Task: estimate the RPBE result for CsCl-type YZn (remark: doubtful).
Answer: DOS near E_F (about ±0.2 eV) 1.106 states/eV per atom and average band velocity magnitude at E_F 3.212 10⁵ m/s

Task: estimate the PET-OMat-S+D3(BJ) (machine-learned potential) result for Sb4S3Te3 (C2/m) (at 1 gigapascals).
Answer: volume per atom 27.5 Å³ per atom

Q: What does rVV10 give for CdSnSe2 (P-6m2) (at 1.5 GPa)?
A: The calculated E_gap is 0.00 eV.

Q: What does HSE06 hybrid DFT give for cubic Mg2Ge?
A: The calculated E_gap is 0.54 eV.
In experiments on it, the band gap is 0.57 eV (0 K, indirect).

Q: What does DFT-LDA give for MgZn3S4 (Pmm2) (+1% biaxial strain parallel to (001))?
A: The hole effective mass m_h* harmonically averaged over directions is 0.472 m₀, the E(ε) − E(0) is 0.973 meV/atom and the mean in-plane stress σ_∥ (positive = tensile) is 0.777 GPa.

Q: What does DFT (PBEsol) give for FeCoNi (I4mm)?
A: The volume per atom is 10.7 Å³ per atom.

Task: estimate the DFT (PBE) result for Ni9In3C (P4/mmm).
Answer: ΔH_f -0.06 eV/atom

Task: estimate the DFT (PBE) result for a sheet of TiSSe (on the lattice of ZrSSe).
Answer: average nearest-neighbor distance ⟨d_NN⟩ 2.529 Å, vertical distance between the top and bottom atoms 2.739 Å and Ti-site bond length averaged over the 6 nearest neighbours 2.558 Å

Q: What does r2SCAN+rVV10 give for LiScF4 (R-3m) (at 6 gigapascals)?
A: The calculated E_gap is 6.50 eV.

Task: estimate the DFT (PBEsol) result for a sheet of BiSb5Se9 (+0.8% uniaxial strain in its plane, at right angles to a shortest lattice vector) (remark: doubtful).
Answer: hole effective mass m_h* harmonically averaged over directions 0.823 m₀

Q: What does DFT (PBEsol) give for In2GaAl3N6 (Cm) (-0.75% biaxial strain parallel to (001))?
A: The hole effective mass m_h* harmonically averaged over directions is 1.302 m₀, the E(ε) − E(0) is 1.405 meV/atom and the mean in-plane stress σ_∥ (positive = tensile) is -2.372 GPa.

Q: What does PET-MAD-S 1.6 (machine-learned potential) give for Cu2HgPbTe4 (I-42m)?
A: The B_0 is 44 GPa.

Q: What does MACE-MPA-0 (machine-learned potential) give for NaLi2Bi3S6 (C2/m) (+3% biaxial strain parallel to (010))?
A: The E(ε) − E(0) is 9.571 meV/atom and the mean in-plane stress σ_∥ (positive = tensile) is 2.136 GPa.

Task: estimate the r2SCAN meta-GGA result for Co2FeCd (Fm-3m).
Answer: total magnetic moment per atom 1.51 Bohr magnetons per atom

Task: estimate the SevenNet-0 (machine-learned potential) result for Ba2TiPbO6 (P4/mmm).
Answer: C44 73.47 GPa

Task: estimate the PBE+D4 result for ZnHgS2 (P-4m2).
Answer: lowest zone-centre optic mode frequency (negative when imaginary) 41.04 cm-1